First-principles data

formula; system; theory; remark; E_B(O 1s) (adsorbate-free surface E_vac = 0, calibrated to one experimental line) [eV]; O 1s core-level shift with respect to the substrate line [eV]
bare Cu2O(111); "O atom (bonded to H and C, and to Cu of the surface; donating an H bond to O) of intact adsorbed EtOH, coverage 0.81 per nm²"; PBEsol ΔSCF on r2SCAN+rVV10 geometries; "its lab check passed, but had no case like this; another termination may be more stable; the surface is metastable, as it has a lower form; includes a rearrangement of the slab"; 538.74; 2.73